Calculated properties

zinc blende GaAs, (Cu_Ga + v_As) complex, charge +1, atom: Cu with 3 As at 2.30 Å, part of the defect; r2SCAN ΔSCF (remark: such values missed their lab check, which had only other elements; one k-point can split like atoms by about 0.3 eV); core-level Cu 2p binding-energy shift (relative to Cu on Ga's site at charge -2) 0.88 eV; initial-state part of the Cu 2p shift (relative to Cu on Ga's site at charge -2) 0.58 eV; final-state (screening) part of the Cu 2p shift (relative to Cu on Ga's site at charge -2) 0.30 eV